Calculated properties

Compound, Space group, System, Functional, Remark, Result
wurtzite GaN, -, "Ga-site Cu (CuGa), lowest-energy structure taken separately for each charge", DD-r2SCAN, not checked against measurements, "relaxation volume ΔV_rel of the -1 charge state, Fermi energy at the valence band edge 1.6 Å³; relaxation volume ΔV_rel of the -1 charge state, Fermi energy at the conduction band edge -4.4 Å³; sensitivity of the defect formation energy to biaxial tensile strain in the (001) plane, charge state -1, electron chemical potential at the VBM -37 meV/%; strain sensitivity of the charged-state formation energy at the VBM, q = -1, uniaxial tensile stress along [100], signed per unit tensile strain -12 meV/%"
hexagonal La2O3, -, "H interstitial (H_{i}), lowest-energy structure taken separately for each charge", DD-r2SCAN, not checked against measurements, "relaxation volume ΔV_rel of the +1 charge state, Fermi energy at the valence band edge 5.5 Å³; relaxation volume ΔV_rel of the +1 charge state, Fermi energy at the conduction band edge 6.0 Å³; sensitivity of the defect formation energy to biaxial tensile strain in the (001) plane, charge state +1, electron chemical potential at the VBM -71 meV/%; dE_f/dε for uniaxial stress ∥ [100] (ε > 0 in tension, q = +1, EF = E_VBM, min. over orientations) -48 meV/%; upper limit over orientations of the formation energy vs. tensile strain slope, uniaxial stress along [100], charge +1, Fermi energy at the valence band edge 4 meV/%"
AlTi2N, P63/mmc, "V_N–H complex, H coordinated by 6 Ti", r²SCAN, "rough, from a coarse k-mesh", V_rel 0.4 Å³
TiAlN2, I41/amd, "F trapped at a vacancy of Ti, F next to 2 Ti and 5 N and 1 Al, one Al atom moved from its own site to a site of Ti", r²SCAN, "rough, from a coarse k-mesh", V_rel 3.0 Å³